{"compound": "KCaPt6B2", "space_group": "No. 191", "method": "r2SCAN+rVV10", "formation energy [eV/atom]": -0.57}
{"compound": "Sm2Ir3Ga9", "space_group": "Cmcm", "method": "r²SCAN", "formation energy [eV/atom]": -0.75}
{"compound": "nickel orthotitanate", "space_group": "No. 227", "method": "r²SCAN", "formation energy [eV/atom]": -2.10}
{"compound": "rock-salt holmium monotelluride", "space_group": "No. 225", "method": "r²SCAN", "formation energy [eV/atom]": -1.47}
{"compound": "AgZn2InTe4", "space_group": "I-4", "method": "HSE06", "formation energy [eV/atom]": -0.51}
{"compound": "Cd8Zn23AuTe32", "space_group": "No. 111", "method": "r2SCAN+rVV10", "formation energy [eV/atom]": -0.49}
{"compound": "NaScP2S6", "space_group": "No. 163", "method": "HSE06", "formation energy [eV/atom]": -0.97}
{"compound": "Ba15SrMn8I48", "space_group": "P1", "method": "r2SCAN+U+rVV10", "formation energy [eV/atom]": -1.67}